At the the RPA on two polymorphs level, high-temperature clinoenstatite (magnesium metasilicate) shows a RPA correction to the energy relative to the starting structure of 0.0 meV/atom and a RPA energy relative to the starting structure of 0.0 meV/atom.
At the the RPA on two polymorphs level, calcium ferrite-type magnesium aluminium oxide shows a RPA correction to the energy relative to the starting structure of 0.0 meV/atom and a RPA energy relative to the starting structure of 0.0 meV/atom.
At the the RPA on two polymorphs level, defect chalcopyrite zinc gallium sulfide shows a RPA correction to the energy relative to the starting structure of 0.0 meV/atom and a RPA energy relative to the starting structure of 0.0 meV/atom.
At the the RPA on two polymorphs level, potassium cyanide (KCN) (R3m) shows a RPA correction to the energy relative to the starting structure of 0.0 meV/atom and a RPA energy relative to the starting structure of 0.0 meV/atom.